transition-state theory on optB88-vdW//r²SCAN+rVV10 predicts that the reaction HfI4 → HfI3* + I* at a full inhibitor layer of trimethoxy(propyl)silane (bound by Si(nPr)(OMe)3 → SiC6H15O3* + ½ H2; 1.9 per nm²), less one molecule per cell, on bare (0001) face of ruthenium (supercell area 1.57 nm², p_gas = 10 Pa) (remark: not checked against measurements; an unconfirmed saddle; the product can fall back, so it assumes a further step that takes 1 s; with estimated vibrations) has a log10 of the net rate per site in s⁻¹, ignoring competing reactions (150 °C) of -2.3, a log10 of the net rate per site in s⁻¹, ignoring competing reactions (250 °C) of -1.8 and a log10 of the net rate per site in s⁻¹, ignoring competing reactions (350 °C) of -1.4. transition-state theory on rev-vdW-DF2//r²SCAN+rVV10 predicts that the reaction RuCp2 → C10H9Ru* + H* (by C-H scission, and then H2O leaves to the gas, taking the surface's OH with it; RuCp2 = bis(cyclopentadienyl)ruthenium) on wurtzite CoO(0001) with 5.7 bridging OH per nm² (a model of native cobalt oxide) (supercell area 1.40 nm², p_gas = 10 Pa) (remark: this method missed its lab check on sticking probabilities; a higher saddle may lie on the way; an unconfirmed saddle; an upper limit; from a constrained structure, not a true saddle; this method nearly closes the oxide's gap) has a log10 of the net rate per site in s⁻¹, ignoring competing reactions (150 °C) of -0.7, a log10 of the net rate per site in s⁻¹, ignoring competing reactions (250 °C) of -0.4, a log10 of the net rate per site in s⁻¹, ignoring competing reactions (350 °C) of -0.2 and a log10 of the net rate per site in s⁻¹, ignoring competing reactions (450 °C) of -0.1. transition-state theory on optB88-vdW//r²SCAN+rVV10 predicts that the reaction Ru(tmm)(CO)3 → C7H5O3Ru* + H* (by C-H scission; Ru(tmm)(CO)3 = tricarbonyl(trimethylenemethane)ruthenium) at a full inhibitor layer of ethanol (bound by EtOH → C2H5O* + ½ H2; 4.2 per nm²) on bare (111) face of platinum (supercell area 1.67 nm², p_gas = 10 Pa) (remark: not checked against measurements; assumes that the H is carried off; the reference layer relaxed to a lower form; with estimated vibrations) has a log10 of the net rate per site in s⁻¹, ignoring competing reactions (150 °C) of -18.5, a log10 of the net rate per site in s⁻¹, ignoring competing reactions (250 °C) of -15.3 and a log10 of the net rate per site in s⁻¹, ignoring competing reactions (350 °C) of -13.2. transition-state theory on rev-vdW-DF2//r²SCAN+rVV10 gives the reaction O-[C3H9Si]* + Hf(OtBu)4 → O-Hf(OtBu)3* + [C3H9Si]OtBu (Hf(OtBu)4 = tetrakis(tert-butoxo)hafnium) at a full inhibitor layer of (dimethylamino)trimethylsilane (bound by SiMe3(NMe2) + H* → SiC3H9* + C2H7N; 2.8 per nm²) on amorphous SiO2 surface with an OH density of 4.1 nm⁻² (supercell area 1.45 nm², p_gas = 10 Pa) (remark: not checked against measurements; one patch of a glass that a learned potential made; the slab has a lower form; with estimated vibrations) a log10 of the net rate per site in s⁻¹, ignoring competing reactions (150 °C) of -36.7, a log10 of the net rate per site in s⁻¹, ignoring competing reactions (250 °C) of -31.3 and a log10 of the net rate per site in s⁻¹, ignoring competing reactions (350 °C) of -27.6. transition-state theory on optB88-vdW//r²SCAN+rVV10 gives the reaction Hf(NMe2)4 → C8H23HfN4* + H* (by C-H scission; Hf(NMe2)4 = tetrakis(dimethylamido)hafnium) at a full inhibitor layer of (diethylamino)trimethylsilane (bound by SiMe3(NEt2) → SiC7H18N* + ½ H2; 2.0 per nm²) on bare (110) face of tungsten (supercell area 1.48 nm², p_gas = 10 Pa) (remark: not checked against measurements; an unconfirmed saddle; assumes that the H is carried off; its electronic state is in doubt; the inhibitors move aside, over an unknown barrier; with estimated vibrations) a log10 of the net rate per site in s⁻¹, ignoring competing reactions (150 °C) of -10.6, a log10 of the net rate per site in s⁻¹, ignoring competing reactions (250 °C) of -9.9 and a log10 of the net rate per site in s⁻¹, ignoring competing reactions (350 °C) of -9.4. transition-state theory on rev-vdW-DF2//r²SCAN+rVV10 predicts that the reaction Hf(NMe2)4 → C8H23HfN4* + H* (by C-H scission, on the surface's metal atoms; Hf(NMe2)4 = tetrakis(dimethylamido)hafnium) on Mo(110)-(2×1)-O (0.5 ML, threefold hollow sites) (supercell area 1.12 nm², p_gas = 10 Pa) (remark: this method missed its lab check on sticking probabilities; a lower path may exist; assumes that the H is carried off; crowded by its periodic images; other bonds change too; the adsorbed molecule has a nearly broken bond; with estimated vibrations) has a log10 of the net rate per site in s⁻¹, ignoring competing reactions (150 °C) of 3.6, a log10 of the net rate per site in s⁻¹, ignoring competing reactions (250 °C) of 4.1, a log10 of the net rate per site in s⁻¹, ignoring competing reactions (350 °C) of 4.0 and a log10 of the net rate per site in s⁻¹, ignoring competing reactions (450 °C) of 4.0. transition-state theory on HSE06-D3(BJ)//r²SCAN+rVV10 gives the reaction Mo(cht)(CO)3 → Mo(cht)(CO)2* + CO (Mo(cht)(CO)3 = tricarbonyl(cycloheptatriene)molybdenum) at a full inhibitor layer of bis(dimethylamino)dimethylsilane (bound by SiMe2(NMe2)2 + H* → SiC4H12N* + C2H7N; 1.8 per nm²), less one molecule per cell, on amorphous Al2O3 surface with an OH density of 7.2 nm⁻² (supercell area 1.11 nm², p_gas = 10 Pa) (remark: not checked against measurements; one patch of a glass that a learned potential made; the slab has a lower form; with estimated vibrations) a log10 of the net rate per site in s⁻¹, ignoring competing reactions (150 °C) of -8.0, a log10 of the net rate per site in s⁻¹, ignoring competing reactions (250 °C) of -6.9 and a log10 of the net rate per site in s⁻¹, ignoring competing reactions (350 °C) of -6.2. transition-state theory on rev-vdW-DF2//r²SCAN+rVV10 gives the reaction BuSH → SBu* + H* (by S-H scission; BuSH = butanethiol) on clean TiSi2(001) with the C54 structure (supercell area 1.57 nm², p_gas = 10 Pa) (remark: this method missed its lab check on sticking probabilities; assumes that the H is carried off; the slab has a lower form) a log10 of the net rate per site in s⁻¹, ignoring competing reactions (150 °C) of 4.4, a log10 of the net rate per site in s⁻¹, ignoring competing reactions (250 °C) of 4.4, a log10 of the net rate per site in s⁻¹, ignoring competing reactions (350 °C) of 4.3 and a log10 of the net rate per site in s⁻¹, ignoring competing reactions (450 °C) of 4.3.